{"formula": "B6PBi3Sb2", "sg": "P3m1", "case": "+0.8% uniaxial strain along [1-100]", "xc": "HSEsol", "computed lowest direct bandgap [eV]": 0.382}